Simulation summary

r²SCAN + spin-orbit coupling run on monoclinic Cd3Te2Se (space group #9), hole carriers (remark: The undoped crystal's own electrons and holes change the coefficient by 10 μV/K or more up to 10¹⁸ per cm³ at 900 K, and the second set's often at heavier doping and lower temperature too. Those values hang on the gap, and on giving electrons and holes the same relaxation time. r2SCAN usually makes a gap too narrow. HSE06 gives these bands a gap of 1.23 eV) finished: Seebeck coefficient at 900 K and a carrier concentration of 1e+18 cm⁻³ = 592 μV K⁻¹, Seebeck coefficient at 900 K and a carrier concentration of 1e+19 cm⁻³ = 445 μV K⁻¹, Seebeck coefficient at 900 K and a carrier concentration of 1e+20 cm⁻³ = 254 μV K⁻¹, Seebeck coefficient at 900 K and a carrier concentration of 1e+21 cm⁻³ = 96 μV K⁻¹
r²SCAN + spin-orbit coupling run on hexagonal YZn3N3 (space group #194), hole carriers (remark: The undoped crystal's own electrons and holes change the coefficient by 10 μV/K or more up to 10¹⁸ per cm³ at 900 K, and the second set's often at heavier doping and lower temperature too. Those values hang on the gap, and on giving electrons and holes the same relaxation time. r2SCAN usually makes a gap too narrow. HSE06 gives these bands a gap of 1.84 eV) finished: Seebeck coefficient at 900 K and a carrier concentration of 1e+18 cm⁻³ = 587 μV K⁻¹, Seebeck coefficient at 900 K and a carrier concentration of 1e+19 cm⁻³ = 491 μV K⁻¹, Seebeck coefficient at 900 K and a carrier concentration of 1e+20 cm⁻³ = 295 μV K⁻¹, Seebeck coefficient at 900 K and a carrier concentration of 1e+21 cm⁻³ = 104 μV K⁻¹
HSE06 + spin-orbit coupling run on m-LaNbO4, electrons as charge carriers finished: Seebeck coefficient at 900 K and a carrier concentration of 1e+18 cm⁻³ = -776 μV K⁻¹, Seebeck coefficient at 900 K and a carrier concentration of 1e+19 cm⁻³ = -578 μV K⁻¹, Seebeck coefficient at 900 K and a carrier concentration of 1e+20 cm⁻³ = -381 μV K⁻¹, Seebeck coefficient at 900 K and a carrier concentration of 1e+21 cm⁻³ = -192 μV K⁻¹
HSE06 + spin-orbit coupling run on monoclinic AgCuZrTe3 (space group #12), hole carriers finished: Seebeck coefficient at 900 K and a carrier concentration of 1e+18 cm⁻³ = 113 μV K⁻¹, Seebeck coefficient at 900 K and a carrier concentration of 1e+19 cm⁻³ = 301 μV K⁻¹, Seebeck coefficient at 900 K and a carrier concentration of 1e+20 cm⁻³ = 204 μV K⁻¹, Seebeck coefficient at 900 K and a carrier concentration of 1e+21 cm⁻³ = 81 μV K⁻¹